DFT results

the (1 0 0) CrB-type ScSi surface (4.0 Å slab) was studied in r2SCAN+D3(BJ)-ATM, where its E_surf equals 2.08 J m-2.
Pd12CuIn3 (P4/mmm) was studied in GGA-PBEsol, where its density of electronic states g(E) within roughly 0.4 eV on either side of the Fermi level equals 0.800 states/eV per atom.
A neutral vacancy on the yttrium sublattice (v_Y) in scheelite-type YVO4 (I41/a) (24-site supercell) was studied in r2SCAN meta-GGA, where its mean outward relaxation of the nearest neighbours around the defect equals 0.129 angstrom and its maximum atomic displacement in the host lattice equals 0.255 angstrom.
Within GGA-PBEsol, a (110) film of Ti2MoAl (about 14 Å thick, with Ta for the outermost Ti) is found to have a density of electronic states g(E) within roughly 0.2 eV on either side of the Fermi level of 0.716 states/eV per atom.
Within r2SCAN+rVV10, RhGaSb (F-43m) is found to have a density of electronic states g(E) within roughly 0.2 eV on either side of the Fermi level of 0.382 states/eV per atom and a Fermi velocity averaged over the Fermi surface of 7.957 10⁵ m/s.
Within GGA-PBEsol, an indium dopant on an iridium site (InIr) in pyrochlore Y2Ir2O7 (site fraction 1/8) is found to have a substitution energy E_sub of -1.51 eV.
Within rVV10, a neutral vacancy on the tin sublattice (VSn) in MgSn2O3 (Pmmn) (relative to the pure elements, supercell of 24 atoms) (remark: doubtful) is found to have a defect formation energy of 2.38 eV.
Within SevenNet-0 (machine-learned potential), Zr3Al2O (P4132) is found to have an atomic volume of 16.8 A^3/atom.
A neutral vacancy on the zinc sublattice (VZn) (site 1 of 4) in ZnO (R3m) (supercell of 32 atoms, under oxygen-rich conditions) was studied in r2SCAN+D3(BJ)-ATM (remark: doubtful: it includes the strain energy of another functional's geometry), where its defect formation energy equals 2.80 eV.
Neutral aluminum on the manganese site (AlMn) (6-fold site) in Mn3Al2B2 (Cmmm) (relative to the pure elements, supercell of 35 atoms) was studied in PET-OMat-S (machine-learned potential), where its defect formation energy equals 2.09 eV.
Within HSE06 hybrid DFT, the (0 1 0) LaIrAl surface (Pnma) (6.4 Å slab) is found to have a density of electronic states g(E) within roughly 0.2 eV on either side of the Fermi level of 0.361 states/eV per atom.
Within r2SCAN meta-GGA, La2Fe4AsPN2 (Amm2) (remark: doubtful: two programs disagree under PBEsol) is found to have a maximum local spin moment of 2.905 μB.